Simulation summary

We ran RPBE on rescaled r²SCAN geometries on the C interstitial (C(i)) in TiAlN2 (I41/amd) (C on the N site with the host atom pushed off it, p(CH4) = p(H2) = 1 bar, assuming no compound formation) (remark: not checked against measurements) and found that its common logarithm of the equilibrium C-to-host atom ratio in solid solution at 100 °C is -68.8, its common logarithm of the equilibrium C-to-host atom ratio in solid solution at 400 °C is -35.9 and its common logarithm of the equilibrium C-to-host atom ratio in solid solution at 800 °C is -20.4.
We ran r²SCAN+rVV10 on rescaled r²SCAN geometries on C trapped at a vacancy in Au (Fm-3m) (vacancies in equilibrium, under 1 bar each of CH4 and H2, if no compound forms) (remark: not checked against measurements) and found that its common logarithm of the equilibrium C-to-host atom ratio in solid solution at 100 °C is -68.4, its common logarithm of the equilibrium C-to-host atom ratio in solid solution at 400 °C is -35.1 and its common logarithm of the equilibrium C-to-host atom ratio in solid solution at 800 °C is -19.4.